Calculations on the (0 0 1) surface of RhO2 (rhodium dioxide) (P42/mnm) (t_film = 4.7 Å) with PBE yield a specific surface energy of 2.09 J m⁻². With PET-OMat-S (machine-learned potential), we obtain for the (001) surface of fcc Fe (Fm-3m) (3.5 Å film) (remark: not the ground state) a specific surface energy of 2.37 J m⁻². In experiments on Fe (γ, Fm-3m), the mean surface energy is 2.1 J/m² (polycrystal). Calculations on MgZnO2(1 1 0) surface (P4/mmm) (t_film = 4.2 Å) with PBE (remark: doubtful: it includes the strain energy of another functional's geometry) yield a specific surface energy of 0.64 J m⁻². Calculations on TaW2(10-10) surface (P-3m1) (t_film = 3.9 Å) with PBEsol (remark: doubtful: it includes the strain energy of another functional's geometry) yield a specific surface energy of 3.57 J m⁻². With PET-OMat-S (machine-learned potential), we obtain for the (11-20) surface of Al2PAs (R3m) (3.9 Å film) a specific surface energy of 0.62 J m⁻². With PBEsol, we obtain for TiGeSi(0 0 1) surface (C2/c) (t_film = 10.9 Å) (remark: doubtful: it includes the strain energy of another functional's geometry) a specific surface energy of 1.95 J m⁻². With MACE-MPA-0 (machine-learned potential), we obtain for baddeleyite-type TaNO(0 0 1) surface (t_film = 10.2 Å) a specific surface energy of 1.40 J m⁻². Calculations on Co2Si-type dinickel germanide(0 0 1) surface (t_film = 7.3 Å) with PBE yield a specific surface energy of 1.55 J m⁻². With PW91, we obtain for the (1 1 0) surface of GaSb (gallium antimonide) (t_film = 11.0 Å) (remark: doubtful: it includes the strain energy of another functional's geometry) a specific surface energy of 0.49 J m⁻². Calculations on the (11-20) surface of NaMoO2 (R-3m) (5.6 Å film) with r2SCAN yield a specific surface energy of 0.93 J m⁻². With EAM (force field), we obtain for the (1 0 1) surface of tetrataenite (NiFe) (t_film = 6.2 Å) a specific surface energy of 1.76 J m⁻². Calculations on the (1 0 1) surface of MnSn2 (manganese distannide) (I4/mcm) (t_film = 4.1 Å) with CHGNet 0.3.0 (machine-learned potential) yield a specific surface energy of 0.50 J m⁻². With r2SCAN, we obtain for α-potassium borohydride(1 1 0) surface (F-43m) (t_film = 4.7 Å) (remark: doubtful: it includes the strain energy of another functional's geometry) a specific surface energy of 0.22 J m⁻². Calculations on the (010) surface of AgAu2 (Immm) (4.1 Å film) with EAM (force field) yield a specific surface energy of 1.03 J m⁻². Calculations on Ba2OS(11-20) surface (R-3m) (t_film = 8.3 Å) with PET-OMat-S+D3(BJ) (machine-learned potential) yield a specific surface energy of 0.57 J m⁻². With PBE, we obtain for the (11-20) surface of LiZnSb (lithium zinc antimonide) (P63mc) (t_film = 8.7 Å) (remark: doubtful: it includes the strain energy of another functional's geometry) a specific surface energy of 0.51 J m⁻². Calculations on WMo(0 1 0) surface (Cmmm) (t_film = 6.7 Å) with PET-OMAD-S (machine-learned potential) yield a specific surface energy of 3.31 J m⁻². Calculations on cubic strontium fluoride(1 1 0) surface (t_film = 12.0 Å) with PBE yield a specific surface energy of 0.67 J m⁻². Experimentally, SrF2 (fluorite, Fm-3m) has a surface energy of 0.26 J/m² (controlled cleavage). With PBE, we obtain for Ga2AlPAs2(11-20) surface (P3m1) (t_film = 7.9 Å) (remark: doubtful: it includes the strain energy of another functional's geometry) a specific surface energy of 0.64 J m⁻². Calculations on the (100) surface of NbCrN (P4/nmm) (7.5 Å film) with PBEsol (remark: doubtful: the cells may be in different spin or electronic states, so their differences needn't come from the stated change) yield a specific surface energy of 3.40 J m⁻². With PET-MAD-S 1.6 (machine-learned potential), we obtain for the (0 0 1) surface of MnP (manganese phosphide) (Pnma) (t_film = 5.8 Å) a specific surface energy of 2.53 J m⁻². With SevenNet-0 (machine-learned potential), we obtain for YFe2Si2(1 0 0) surface (I4/mmm) (t_film = 9.8 Å) a specific surface energy of 1.80 J m⁻². Calculations on YScInN3(0 1 0) surface (Imm2) (t_film = 7.0 Å) with MACE-MPA-0+D3(BJ) (machine-learned potential) yield a specific surface energy of 1.44 J m⁻². With PBEsol, we obtain for InGa2Al3N6(0 1 0) surface (Cm) (t_film = 9.6 Å) a specific surface energy of 2.08 J m⁻².